Computed values

Ag₂CdGeSeSTe₂ (Cm) was studied in PBEsol, where its density of states within about 0.2 eV of the Fermi energy equals 0.071 states/eV per atom, its modulus of rigidity (Hill average) equals 14.44 GPa, its VRH Young's modulus equals 39.53 GPa, its ν (Hill average) equals 0.369, its polycrystalline longitudinal sound velocity equals 3.454 km s⁻¹ and its aggregate shear-wave velocity VS equals 1.575 km s⁻¹.

Within PBEsol+SOC, La2NiN2 (I4/mmm) is found to have a density of states within about 0.2 eV of the Fermi energy of 0.271 states/eV per atom.

ZrTiSnSe₆ (P3m1) (+1.5% uniaxial strain along [0001], other dimensions held) was studied in LDA, where its density of states within about 0.2 eV of the Fermi energy equals 0.125 states/eV per atom.

PdAl (Pmmn) was studied in LDA, where its density of states within about 0.2 eV of the Fermi energy equals 0.482 states/eV per atom and its Fermi-surface average of vF equals 6.359 10⁵ m/s.

Within HSE06, Hf₃Pb (Pm3̄m) is found to have a density of states within about 0.2 eV of the Fermi energy of 0.630 states/eV per atom and a Fermi-surface average of vF of 3.971 10⁵ m/s.

TiNb₂Al₂ (P4/mbm) was studied in WC, where its density of states within about 0.2 eV of the Fermi energy equals 0.789 states/eV per atom.

ZrRh₂Au (P4/mmm) was studied in HSE06, where its density of states within about 0.2 eV of the Fermi energy equals 0.671 states/eV per atom, its Fermi-surface average of vF equals 3.792 10⁵ m/s, its modulus of rigidity (Hill average) equals 97.71 GPa, its VRH Young's modulus equals 254.3 GPa, its elastic tensor component C11 equals 301.6 GPa and its elastic tensor component C12 equals 171.2 GPa.

Within WC, trigonal barium silicide (P3̄m1) (-2.25% biaxial strain in the (11-20) plane, other dimensions held) is found to have a density of states within about 0.2 eV of the Fermi energy of 0.355 states/eV per atom and a Fermi-surface average of vF of 5.697 10⁵ m/s.

Within LDA, MgHg₃S₂Se₂ (R3m) is found to have a density of states within about 0.2 eV of the Fermi energy of 0.431 states/eV per atom.

Within r2SCAN, PtCu₃Al₄ (P4/mmm) is found to have a density of states within about 0.2 eV of the Fermi energy of 0.244 states/eV per atom.

Within LDA, Ag₃Sn (I4/mmm) is found to have a density of states within about 0.2 eV of the Fermi energy of 0.297 states/eV per atom and a Fermi-surface average of vF of 9.000 10⁵ m/s.

Within LDA+SOC, β-molybdenum digermanide (I4/mmm) (+1.5% shear strain between [001] and [100]) is found to have a density of states within about 0.2 eV of the Fermi energy of 0.250 states/eV per atom and a Fermi-surface average of vF of 3.848 10⁵ m/s.

Within PBEsol, ScPtPd₂ (P4/mmm) (at 15 GPa) is found to have a density of states within about 0.2 eV of the Fermi energy of 0.717 states/eV per atom and a Fermi-surface average of vF of 3.725 10⁵ m/s.

Within MS-B86bl, TaMoIr₂ (I4̄m2) is found to have a density of states within about 0.2 eV of the Fermi energy of 0.834 states/eV per atom and a Fermi-surface average of vF of 4.190 10⁵ m/s.

Within HSE06, NbGa (Cmcm) (remark: doubtful: the average over energy may be far from the value at the Fermi level itself, and can even change the other way) is found to have a density of states within about 0.2 eV of the Fermi energy of 0.189 states/eV per atom.

ZrInSn (Cmcm) was studied in r2SCAN, where its density of states within about 0.2 eV of the Fermi energy equals 0.480 states/eV per atom.

Within PBEsol+SOC, Sr₂Au₄ZnGaIn₂ (C222) is found to have a density of states within about 0.2 eV of the Fermi energy of 0.472 states/eV per atom.

Within LDA, Y2ZrZn (P4mm) is found to have a density of states within about 0.2 eV of the Fermi energy of 1.199 states/eV per atom and a Fermi-surface average of vF of 2.431 10⁵ m/s.

Pt₆Al₂B (Fm3̄m) was studied in PBEsol, where its density of states within about 0.2 eV of the Fermi energy equals 0.465 states/eV per atom.

Cu₂SnTe₃ (Imm2) (at 6 GPa) was studied in PBEsol, where its density of states within about 0.2 eV of the Fermi energy equals 0.108 states/eV per atom.

Within HISS, TaCoGe (P4/nmm) (-0.75% uniaxial strain along [001]) is found to have a density of states within about 0.2 eV of the Fermi energy of 0.215 states/eV per atom, an E_strain of 0.813 meV per atom and a uniaxial stress (+ tensile, − compressive) of -2.640 GPa.

Within HSE06, Sc₂GeTe (P6₃/mmc) is found to have a density of states within about 0.2 eV of the Fermi energy of 0.116 states/eV per atom, a modulus of rigidity (Hill average) of 46.87 GPa, a VRH Young's modulus of 116.1 GPa, an elastic tensor component C11 of 126.9 GPa, an elastic tensor component C12 of 45.01 GPa and an elastic tensor component C13 of 48.61 GPa.

Within HSE06, Ni₅Al₃ (Cmmm) (+1% biaxial strain in the (100) plane) is found to have a density of states within about 0.2 eV of the Fermi energy of 0.333 states/eV per atom, an E_strain of 1.385 meV per atom and an average in-plane stress (tensile positive) of 2.034 GPa.

MgRhCuGa (Pmmm) was studied in HSE06 (remark: doubtful: it relaxed to a cell whose proportions differ from the given one's by over 8%), where its density of states within about 0.2 eV of the Fermi energy equals 0.319 states/eV per atom and its Fermi-surface average of vF equals 8.405 10⁵ m/s.